DFT results

transition-state theory on rev-vdW-DF2//r2SCAN+rVV10 run on bare a-HfO2, reaction [C6H5N]H* + Hf(NMe2)4 → [C6H5N]Hf(NMe2)3* + HNMe2 (Hf(NMe2)4 = tetrakis(dimethylamido)hafnium) at a full inhibitor layer of aniline (bound by aniline → C6H6N* + H*; 1.7 per nm²), 1.19 nm² cell, gas at 10 Pa (remark: not checked against measurements; one patch of a glass that a learned potential made; with estimated vibrations) finished: Ea(from adsorbed state, 250 °C) in the Arrhenius rate law = 1.96 eV, log10 of the surface reaction rate constant relative to the adsorbed state, k in s⁻¹, T = 250 °C = -5.8, common logarithm of the rate coefficient for the reverse process (per second) at 250 °C = 5.2, base-10 logarithm of the reactive sticking coefficient, 250 °C = -16.1
transition-state theory on r2SCAN+rVV10 run on TiN(111), with a full layer of O in the places of the next N, and H on one O in three, carrying the product of Ru(chd)(CO)3 → Ru(chd)(CO)2* + CO, reaction Ru(chd)(CO)2* + H2 → Ru(chd)(CO)2(H2) (which leaves the surface), 0.93 nm² cell, gas at 10 Pa (remark: not checked against measurements) finished: Ea(from adsorbed state, 250 °C) in the Arrhenius rate law = 0.56 eV, base-10 logarithm of the Arrhenius A factor for reaction from the adsorbed precursor state in s⁻¹ at 250 °C = 11.8, log10 of the surface reaction rate constant relative to the adsorbed state, k in s⁻¹, T = 250 °C = 6.3, common logarithm of the rate coefficient for the reverse process (per second) at 250 °C = 8.0, Arrhenius activation energy of the gaseous product's desorption step, 250 °C = 0.68 eV, log10 of the product desorption prefactor in s⁻¹ (250 °C) = 17.6
transition-state theory on rev-vdW-DF2//r2SCAN+rVV10 run on (101) surface of α-cristobalite SiO2 with an areal chlorine density of 4.9 nm⁻², reaction Cl* + Hf(MeCp)2Me(OMe) → OMe* + Hf(MeCp)2MeCl (Hf(MeCp)2Me(OMe) = methoxo(methyl)bis(methylcyclopentadienyl)hafnium), 1.63 nm² cell, gas at 10 Pa (remark: this method missed its lab check on sticking probabilities; a higher saddle may lie on the way; an unconfirmed saddle; from a constrained structure, not a true saddle) finished: Ea(from adsorbed state, 250 °C) in the Arrhenius rate law = 0.95 eV, log10 of the surface reaction rate constant relative to the adsorbed state, k in s⁻¹, T = 250 °C = 1.0, common logarithm of the rate coefficient for the reverse process (per second) at 250 °C = -2.7, base-10 logarithm of the reactive sticking coefficient, 250 °C = -12.7
transition-state theory on optB88-vdW//r2SCAN+rVV10 run on bare Cu(111), reaction [C4H3S]* + Ru(tmm)(CO)3 → [C4H3S]Ru(tmm)(CO)2* + CO (Ru(tmm)(CO)3 = tricarbonyl(trimethylenemethane)ruthenium) at a full inhibitor layer of thiophene (bound by thiophene → C4H3S* + ½ H2; 4.7 per nm²), 1.48 nm² cell, gas at 10 Pa (remark: not checked against measurements; a higher saddle may lie on the way; from a constrained structure, not a true saddle; other bonds change too; the constraint may raise the top; with estimated vibrations) finished: Ea(from adsorbed state, 250 °C) in the Arrhenius rate law = 2.24 eV, log10 of the surface reaction rate constant relative to the adsorbed state, k in s⁻¹, T = 250 °C = -9.0, base-10 logarithm of the reactive sticking coefficient, 250 °C = -21.7